DFT results

formula, case, functional, remark, minimum Ga-Si distance between adsorbate Ga and surface Si [angstrom], largest change in Ga–C bond distance upon adsorption [angstrom], largest change in C–H bond distance upon adsorption [angstrom], largest adsorption-induced change in C-C bond length [angstrom]
"GaEt3 adsorbed on bare Si(100), with buckled dimers (p(2×2))", "intact molecule, surface coverage 0.85 nm^-2", r2SCAN+rVV10, "at best metastable, as a reacted form is lower in r2SCAN+rVV10", 2.51, 0.066, 0.041, -0.018